## MoMnPb4 (space group P6222)
PBE results
formation energy: 0.34 eV per atom

## HfNb2CN2 (space group P3m1)
SevenNet-0 (machine-learned potential) results
formation energy: -1.05 eV per atom

## GeHf3O8 (space group P2/m)
MACE-MPA-0 (machine-learned potential) results
formation energy: -3.17 eV per atom

## GeH4 (space group Cmcm)
PBEsol results
formation energy: 0.27 eV per atom

## K3TaNb2O9 (space group Cm)
r2SCAN results
remark: doubtful: it includes the strain energy of another functional's geometry
formation energy: -2.87 eV per atom

## ZrHf3O8 (space group Cm)
SevenNet-l3i5 (machine-learned potential) results
formation energy: -3.46 eV per atom

## WN (space group I4/mmm)
PET-OMAD-S (machine-learned potential) results
formation energy: -0.29 eV per atom
measured: WN (phase not stated): formation enthalpy -24 kJ/mol

## GaAlO3 (space group R-3)
BLYP results
remark: doubtful: it includes the strain energy of another functional's geometry
formation energy: -2.43 eV per atom

## Sc2InGaO6 (space group P1), P1 order with 50% unlike pairs
PBE results
formation energy: -2.51 eV per atom

## Li2CuAs (space group Fm-3m)
PBE results
formation energy: -0.34 eV per atom

## Er2Ni3B6 (space group Cmmm)
PBE results
formation energy: -0.59 eV per atom

## Pb2Ge3Si7 (space group Cm)
TPSS results
remark: doubtful: it includes the strain energy of another functional's geometry
formation energy: 0.22 eV per atom